{"compound": "AgGaTeS", "space_group": "Cc", "system": "Bi-on-S substitution", "method": "the study of a defect (r2SCAN+rVV10, against HSE06's band edges)", "defect's formation energy in mid-gap, under the growth that favours it [eV]": 1.65}
{"compound": "InGaN2", "space_group": "Pmc2_1", "system": "He in an interstitial position", "method": "DFT-r2SCAN", "binding energy of one added He atom [eV]": -1.36, "volume that one added He atom takes up [Å³]": 3.1, "change of the cell's net moment with one He atom added [μB]": 0.00}